Crystal; Space group; Case; Method; Remark; A_iso(²⁹Si) [MHz]; ²⁹Si dipolar hyperfine coupling T (A∥ = a_iso + 2T) [MHz]
beta-N4Si3; P6_3/m; missing N atom, charge +2, spin 1/2, on the N site with 3 Si at a mean 1.73 Å, about Cs symmetry, nucleus: Si with 3 N at 1.68 Å, with the most spin; PBEsol on HSE06 geometries; "this charge is never the stable one; the isotropic part lacks core polarization"; -103; -13.6